{"compound": "BeZn2Hg2Te5", "space_group": "P1", "method": "r²SCAN", "hole mass (harmonic mean over directions) [m_e]": 0.235, "energy of mixing from BeZn4Te5 and BeHg4Te5 in the I-4 structure [meV/atom]": 4.808}
{"compound": "cubic Ce2SO3", "space_group": "Pn-3m", "method": "mTASK", "hole mass (harmonic mean over directions) [m_e]": 1.141}
{"compound": "Mg2SnSiAs4", "space_group": "I-4", "method": "r²SCAN", "hole mass (harmonic mean over directions) [m_e]": 0.299}
{"compound": "Hf2ZrTi2S10", "space_group": "C2/m", "system": "sheet, 1 layer", "method": "rev-vdW-DF2", "hole mass (harmonic mean over directions) [m_e]": 0.208}
{"compound": "orthorhombic FrNa2P", "space_group": "Pmmn", "method": "SCAN+rVV10", "hole mass (harmonic mean over directions) [m_e]": 1.234}
{"compound": "tetragonal SnC5Si2", "space_group": "I-4", "method": "r²SCAN", "hole mass (harmonic mean over directions) [m_e]": 0.430, "shear modulus (Hill average) [GPa]": 184.2, "Young's modulus (Hill average) [GPa]": 433.8, "elastic constant C11 [GPa]": 402.2, "elastic constant C12 [GPa]": 127.8, "elastic constant C13 [GPa]": 136.0}
{"compound": "triclinic Zr4I4BrCl3", "space_group": "P1", "method": "r2SCAN+D3(BJ)", "hole mass (harmonic mean over directions) [m_e]": 1.100, "shear modulus (Hill average) [GPa]": 15.01, "Young's modulus (Hill average) [GPa]": 37.48, "energy of mixing from ZrICl and ZrIBr in the Cm structure [meV/atom]": 1.211, "Poisson's ratio (Hill average)": 0.248}
{"compound": "trigonal Ca4Pb6As6O24BrCl", "space_group": "P-3", "method": "MS0", "hole mass (harmonic mean over directions) [m_e]": 1.351}
{"compound": "trigonal RbScGeBr6", "space_group": "P312", "method": "DFT-LDA", "remark": "doubtful", "hole mass (harmonic mean over directions) [m_e]": 4.844}
{"compound": "orthorhombic Cd3HgSSe3", "space_group": "Amm2", "method": "LAK", "hole mass (harmonic mean over directions) [m_e]": 0.226}
{"compound": "triclinic Lu2ScCuO6", "space_group": "P-1", "method": "r²SCAN", "remark": "doubtful", "hole mass (harmonic mean over directions) [m_e]": 1.274}
{"compound": "triclinic Li4Cd2Si2SeS5Te2", "space_group": "P1", "method": "r²SCAN", "hole mass (harmonic mean over directions) [m_e]": 0.975}
{"compound": "monoclinic Ga5ScN6", "space_group": "C2/m", "method": "GGA-PBEsol", "hole mass (harmonic mean over directions) [m_e]": 0.602}
{"compound": "rhombohedral Sr3Ta2O8", "space_group": "R-3m", "method": "r²SCAN", "remark": "doubtful", "hole mass (harmonic mean over directions) [m_e]": 2.235}
{"compound": "monoclinic CaB2F8", "space_group": "C2/m", "method": "r2SCAN+rVV10", "remark": "doubtful", "hole mass (harmonic mean over directions) [m_e]": 7.039}
{"compound": "CdI2-type CaI2", "space_group": "P-3m1", "system": "2D form, 2-layer slab", "method": "MGGAC", "hole mass (harmonic mean over directions) [m_e]": 3.793}
{"compound": "Ga3PAsSb", "space_group": "Cmc21", "method": "TASK", "hole mass (harmonic mean over directions) [m_e]": 0.192}
{"compound": "monoclinic ZrTiS4", "space_group": "P2/m", "system": "2D form, 1 ML", "method": "r2SCAN+D3(BJ)", "hole mass (harmonic mean over directions) [m_e]": 0.222}
{"compound": "monoclinic In3AlGa2P6", "space_group": "Cm", "method": "HLE16", "hole mass (harmonic mean over directions) [m_e]": 0.301}
{"compound": "trigonal LiRaFeF6", "space_group": "P312", "method": "GGA-PBEsol", "remark": "doubtful", "hole mass (harmonic mean over directions) [m_e]": 5.864}
{"compound": "rhombohedral Ca4Tl4S4BrCl3", "space_group": "R3m", "method": "r2SCAN+rVV10", "hole mass (harmonic mean over directions) [m_e]": 0.668, "energy of mixing from CaTlSCl and CaTlSBr in the R3m structure [meV/atom]": 0.599}
{"compound": "Bi2SSeTe", "space_group": "P21/m", "method": "r2SCAN+D3(BJ)", "hole mass (harmonic mean over directions) [m_e]": 0.222}
{"compound": "Sr6ZrO8", "space_group": "Fm-3m", "method": "GGA-PBEsol", "remark": "doubtful", "hole mass (harmonic mean over directions) [m_e]": 1.271}
{"compound": "hexagonal Sr3CoC3N3", "space_group": "P63/m", "method": "HSE", "hole mass (harmonic mean over directions) [m_e]": 3.431}